| crystal | symmetry | case | method | atomic volume [Å³ per atom] |
|---|---|---|---|---|
| BInSb2 | P-4m2 | +1.6% uniaxial strain along [001] | TM | 25 |
| sodium lutetium oxide (NaLuO2) | P63/mmc | - | r2SCAN | 13 |